DFT results

Compound, Symmetry, Method, Result
Pb₂SBr₂, R3̄m, GW (G0W0 from HSE06), computed Eg (direct) 2.465 eV
cubic ScPb₂TaO₆, -, HSE06, computed Eg (direct) 3.668 eV; hole effective mass (harmonic mean over directions) 0.464 m_0